DFT results

crystal, space group, functional, calculated least direct gap [eV]
monoclinic Li2 Na2 Se4 Zr1, #12, DFT (r2SCAN), 1.22